Computed values

According to PBE, the (100) surface of Ga2Al3AsSb4 [Imm2] (8.7 Å film) has an electron affinity of 4.14 eV.

According to r2SCAN, In2Al2N3P(010) surface [Cm] (5.3 Å film) has an electron affinity of 4.32 eV.

At the vdW-DF2 level, a freestanding sheet of 2H-WTe2 (2 layers) shows an electron affinity of 3.92 eV.

At the PBEsol level, LiSbTe2(100) surface [P-421m] (14.6 Å film) shows an electron affinity of 4.43 eV.

At the PBE level, the (100) surface of GeSi2 [I-4m2] (3.9 Å film, hydrogen-capped) shows an electron affinity of 2.98 eV.

According to PBE+D3(BJ), ordered Cd0.5Zn0.5Se(11-20) surface [P3m1] (4.2 Å film) has an electron affinity of 3.63 eV.

At the HSE06@PBE level, ordered Mg0.25Cd0.25Zn0.5O(010) surface [Cm] (6.8 Å film) shows an electron affinity of 4.27 eV.

At the AM05 level, chalcopyrite-type ZnSnSb2(110) surface (4.4 Å film) shows an electron affinity of 4.12 eV.

At the LDA level, a freestanding sheet of ordered Sn0.5Ge0.5Se [P21/m] (2 layers) shows an electron affinity of 4.28 eV.

At the LDA level, a freestanding sheet of BiSbSTe2 [R3m] (1 layer) (remark: doubtful) shows an electron affinity of 4.02 eV.

At the r2SCAN level, the (0001) surface of alpha-quartz SiO2 [P3221] (7.3 Å film) shows an electron affinity of 4.41 eV. When SiO2 (phase not stated) is measured, the electron affinity is 0.9 eV.

At the HSE06@PBE level, LaOF(110) surface [F-43m] (4.1 Å film) shows an electron affinity of 0.93 eV.